Computed values

Q: What does r2SCANh give for Ge₂SeS₃ [C2]?
A: The mean atomic volume is 25.1 Å³ per atom.

Task: estimate the r2SCAN+U+rVV10 result for MnGaO₂(OH)·H₂O [Pc].
Answer: mean atomic volume 9.7 Å³ per atom

Q: What does optB86b-vdW give for PI₃ [P6₃]?
A: The mean atomic volume is 38.4 Å³ per atom.

Q: What does r2SCAN meta-GGA give for SnAl₂Te₄ [C2/c]?
A: The mean atomic volume is 33.1 Å³ per atom.

Task: estimate the r2SCAN meta-GGA result for Ta₂O₃ [R3̄].
Answer: mean atomic volume 13.6 Å³ per atom

Q: What does r2SCAN+D4 give for GeSe₂ [P4₂/nmc]?
A: The mean atomic volume is 25.8 Å³ per atom.

Q: What does r2SCAN+rVV10 give for (C₂H₃N)₂(Br₂) [C2/m]?
A: The mean atomic volume is 13.2 Å³ per atom.

Q: What does r2SCAN+rVV10 give for RuAgO₃ [R3̄c]?
A: The mean atomic volume is 12.5 Å³ per atom.

Task: estimate the r2SCAN+U+rVV10 result for TiFeCl₄ [C2/m].
Answer: mean atomic volume 22.2 Å³ per atom

Q: What does PBE0 give for elpasolite LuNaCs₂F₆?
A: The mean atomic volume is 18.6 Å³ per atom.

Task: estimate the r2SCAN meta-GGA result for CsV4Sb12 [Im-3] (no spin).
Answer: mean atomic volume 26.1 Å³ per atom

Q: What does r2SCAN meta-GGA give for MgCoO2 [C2/m]?
A: The mean atomic volume is 9.4 Å³ per atom.

Q: What does DFT (PBE) give for OsNbSi [P6̄2m]?
A: The mean atomic volume is 15.1 Å³ per atom.

Q: What does r2SCAN+rVV10 give for Na3VCl6 [P63/mcm]?
A: The mean atomic volume is 26.2 Å³ per atom.

Task: estimate the r2SCAN meta-GGA result for Rb₂O₂ [P6₃/mmc].
Answer: mean atomic volume 20.6 Å³ per atom

Task: estimate the r2SCAN+U+rVV10 result for TiMnI₄ [P2/m].
Answer: mean atomic volume 34.2 Å³ per atom